DFT results

Task: estimate the ωB97M-V//ωB97X-D3(BJ) result for gaseous TaCl3(OMe) (name: trichloro(methoxo)tantalum) (remark: not checked against measurements; spin-contaminated).
Answer: adiabatic electron affinity 1.64 eV and anion vertical detachment energy 2.46 eV

Task: estimate the harmonic transition-state theory on rev-vdW-DF2 result for the reaction CH3C(O)NC* → CH3CO* + CN* on Rh(111) (remark: this method missed its lab check on barriers).
Answer: log10 of the forward rate constant in s⁻¹ (200 °C) 1.9, log10 of the forward rate constant in s⁻¹ (300 °C) 3.7, log10 of the forward rate constant in s⁻¹ (400 °C) 5.0 and log10 of the backward rate constant in s⁻¹ (300 °C, per site at unit coverages) 5.6